First-principles data

1. 5-layer stack of WS2 in AbA CaC BcB AbA BaB stacking, stacking listed bottom to top, anions in uppercase: rev-vdW-DF2 (remark: not checked against measurements) spacing between the facing atomic planes of layers 1 and 2 (from the bottom) 3.051 Å, spacing between the facing atomic planes of layers 2 and 3 (from the bottom) 3.050 Å, spacing between the facing atomic planes of layers 3 and 4 (from the bottom) 3.050 Å, spacing between the facing atomic planes of layers 4 and 5 (from the bottom) 3.056 Å